Simulation summary

CuC$_4$N$_2$H$_4$Cl$_2$, two-dimensional crystal by GGA-PBEsol => IP 5.30 eV
K$_2$O$_6$RuTa (Fm$\bar{3}$m, No. 225), substitutional titanium impurity at the tantalum site (TiTa), 1 in 4 by r²SCAN (remark: not the ground state; doubtful: the cells may be in different spin or electronic states, so their differences needn't come from the stated change) => unit-cell edge length a 7.857 Å, atomic volume change ΔΩ/Ω$_0$ -1.185 %
ordered GaP$_{0.625}$Sb$_{0.375}$ (R3, No. 146), neutral antisite antimony on the gallium sublattice (SbGa) (next to 4 P), 32-atom cell by HSEsol => calculated largest gap near E$_F$ 0.394 eV, calculated gap between the highest occupied and lowest unoccupied levels 0.394 eV
AlKS$_2$ (C2, No. 5), neutral potassium self-interstitial (K$_{i}$), 32-atom cell by rMS-RPBEl (remark: doubtful) => net spin magnetisation per cell 0.994 Bohr magnetons